Simulation summary

RuPt2 [Cmcm]
functional: DFT-PBEsol
mean density of states in a window of roughly ±0.4 eV centred on E_F: 1.444 states/eV per atom
orientationally averaged unscreened plasma frequency: 5.146 eV
direction-averaged ρλ: 6.495 10⁻¹⁶ Ω m²

LaPrSc2Pt4Zn2 [C222]
functional: DFT-HSE06
mean density of states in a window of roughly ±0.4 eV centred on E_F: 0.513 states/eV per atom
spin polarization P close to the Fermi level: 2.56 %
largest atomic spin magnetic moment: 2.031 Bohr magnetons